Calculated properties

According to r²SCAN, cubic MoMnAs (space group P-43m) has a density of states N(E) averaged over approximately EF ± 0.4 eV of 0.397 states/eV per atom.
At the PBEsol+U level, monoclinic NiWSe4 (space group P2/c) shows a density of states N(E) averaged over approximately EF ± 0.4 eV of 0.631 states/eV per atom.
According to GGA-PBEsol, tetragonal CrZr2NbN4 (space group I-4m2) (ferromagnetic (101) sheets with alternating magnetization) has a density of states N(E) averaged over approximately EF ± 0.4 eV of 0.431 states/eV per atom, a largest single-site spin moment (m_max) of 2.584 μB and an energy relative to the FM-initialized state of 62.42 meV per Cr atom.
At the GGA-PBEsol level, BaIrAlO6 (space group P312) shows a density of states N(E) averaged over approximately EF ± 0.4 eV of 0.647 states/eV per atom.
At the r²SCAN-L level, monoclinic W5Mo7 (space group P2/m) ((001) biaxial strain, ε = -2%) (remark: doubtful) shows a density of states N(E) averaged over approximately EF ± 0.4 eV of 0.543 states/eV per atom.
According to GGA-PBEsol, monoclinic La4ZnCd2HgSi4 (space group C2) (under an applied pressure of 3 GPa) has a density of states N(E) averaged over approximately EF ± 0.4 eV of 0.622 states/eV per atom.
At the GGA-PBEsol level, orthorhombic HfTiCr4 (space group Pmma) (uniaxial strain ε = -3% along [100]) shows a density of states N(E) averaged over approximately EF ± 0.4 eV of 0.702 states/eV per atom, a strain energy of 7.677 meV/atom and a tension-positive uniaxial stress of -5.889 GPa.
According to GFN1-xTB (tight binding), MgTi2O4 (space group Fd-3m) (+2.4% uniaxial strain along [111]) has a density of states N(E) averaged over approximately EF ± 0.4 eV of 1.122 states/eV per atom, a strain energy of 2.568 meV/atom and a tension-positive uniaxial stress of 3.707 GPa.
At the GGA-PBEsol level, PdAuCu2In8 (space group I4/mmm) shows a density of states N(E) averaged over approximately EF ± 0.4 eV of 0.360 states/eV per atom.
According to r²SCAN, trigonal HfZrNi4 (space group P-3m1) has a density of states N(E) averaged over approximately EF ± 0.4 eV of 0.897 states/eV per atom.
At the GGA-PBEsol level, rhombohedral Hg5Mg2S7 (space group R-3m) (remark: doubtful) shows a density of states N(E) averaged over approximately EF ± 0.4 eV of 0.307 states/eV per atom.
At the GGA-PBEsol level, monoclinic LaCrO4 (space group C2/c) (in the LaMoO4 lattice) shows a density of states N(E) averaged over approximately EF ± 0.4 eV of 0.389 states/eV per atom, a spin polarization P close to the Fermi level of 95.85 % and a largest single-site spin moment (m_max) of 0.898 μB.
At the r²SCAN level, orthorhombic Ru6In5Sn (space group Cmmm) ((001) biaxial strain, ε = +2%) shows a density of states N(E) averaged over approximately EF ± 0.4 eV of 0.932 states/eV per atom, a strain energy of 10.61 meV/atom and a mean in-plane stress σ∥ (positive = tensile) of 5.194 GPa.
At the r²SCAN level, trigonal In3Al3P5Sb (space group P3m1) ((10-10) biaxial strain, ε = +1.5%) shows a density of states N(E) averaged over approximately EF ± 0.4 eV of 0.075 states/eV per atom, a strain energy of 4.474 meV/atom and a mean in-plane stress σ∥ (positive = tensile) of 1.993 GPa.
According to GGA-PBEsol, orthorhombic Rh7Ni5 (space group Pmm2) has a density of states N(E) averaged over approximately EF ± 0.4 eV of 1.618 states/eV per atom, a spin polarization P close to the Fermi level of -11.11 % and a largest single-site spin moment (m_max) of 0.667 μB.
According to HSE, Ni6Al5Ge (space group Cmmm) has a density of states N(E) averaged over approximately EF ± 0.4 eV of 0.270 states/eV per atom.
At the AM05 level, face-centered cubic Zr shows a density of states N(E) averaged over approximately EF ± 0.4 eV of 1.420 states/eV per atom.
At the HSE level, trigonal Y3Sb2Bi (space group P-3m1) shows a density of states N(E) averaged over approximately EF ± 0.4 eV of 0.105 states/eV per atom.
At the PBEsol+SOC level, V2Ti4C3N3 (space group P3m1) shows a density of states N(E) averaged over approximately EF ± 0.4 eV of 0.756 states/eV per atom, a largest single-site spin moment (m_max) of 0.369 μB and a magnitude of the largest atomic orbital magnetic moment of 0.007 μB.
At the SOGGA level, triclinic Cr4Al11 (space group P-1) (under an applied pressure of 4 GPa) (remark: doubtful: the cells may differ in a second way, such as a distortion that only some of them made, so their differences needn't come from the stated change) shows a density of states N(E) averaged over approximately EF ± 0.4 eV of 0.532 states/eV per atom and a largest single-site spin moment (m_max) of 0.001 μB.
At the rVV10 level, Mo2Ta2S3Te5 (space group P3m1) (on the lattice of Mo2V2S3Te5) shows a density of states N(E) averaged over approximately EF ± 0.4 eV of 0.484 states/eV per atom, a spin polarization P close to the Fermi level of -3.88 % and a largest single-site spin moment (m_max) of 0.246 μB.
At the r²SCAN level, hexagonal Ti4InO3 (space group P6_3/mmc) (in the Ti4InN3 lattice) shows a density of states N(E) averaged over approximately EF ± 0.4 eV of 0.574 states/eV per atom, a Hill-averaged shear modulus GH of 82.77 GPa, a Hill Young's modulus EH of 216.9 GPa, an elastic constant C11 of 267.8 GPa, an elastic constant C12 of 134.0 GPa and an elastic constant C13 of 158.2 GPa.
At the r²SCAN level, monoclinic In6NSb2PAs2 (space group Cm) ((001) biaxial strain, ε = +2.4%) shows a density of states N(E) averaged over approximately EF ± 0.4 eV of 0.113 states/eV per atom, a strain energy of 8.248 meV/atom and a mean in-plane stress σ∥ (positive = tensile) of 1.985 GPa.
At the HSE06+D3(BJ) level, trigonal TaMo3Se7Te (space group P3m1) shows a density of states N(E) averaged over approximately EF ± 0.4 eV of 0.194 states/eV per atom.
According to DFT-LDA, rhombohedral WTi5ZrN7 (space group R3m) has a density of states N(E) averaged over approximately EF ± 0.4 eV of 0.419 states/eV per atom.
At the GGA-PBEsol level, rhombohedral Cr6SnSi (space group R-3) shows a density of states N(E) averaged over approximately EF ± 0.4 eV of 0.810 states/eV per atom.
According to GGA-PBEsol, monoclinic Mg2V3O8 (space group C2/m) has a density of states N(E) averaged over approximately EF ± 0.4 eV of 0.379 states/eV per atom, a spin polarization P close to the Fermi level of 48.09 % and a largest single-site spin moment (m_max) of 0.799 μB.
According to r²SCAN+SOC, monoclinic Mo16AgAu (space group C2/m) (uniaxial strain ε = +1.6% along [100]) has a density of states N(E) averaged over approximately EF ± 0.4 eV of 0.813 states/eV per atom.
At the r²SCAN level, orthorhombic YAuZn (space group Pnma) shows a density of states N(E) averaged over approximately EF ± 0.4 eV of 0.605 states/eV per atom.
According to HSE, orthorhombic MnNi5 (space group Imm2) (remark: not the ground state) has a density of states N(E) averaged over approximately EF ± 0.4 eV of 0.335 states/eV per atom, a spin polarization P close to the Fermi level of -22.22 % and a largest single-site spin moment (m_max) of 4.157 μB.
According to SCAN, tetragonal Rh3Ni3Ag2Al8 (space group P4/mmm) (in the Rh3Ni3Cu2Al8 lattice) has a density of states N(E) averaged over approximately EF ± 0.4 eV of 0.373 states/eV per atom.
According to GGA-PBEsol, Cu2GeSe3 (space group Fdd2) (at 6 GPa) has a density of states N(E) averaged over approximately EF ± 0.4 eV of 0.119 states/eV per atom.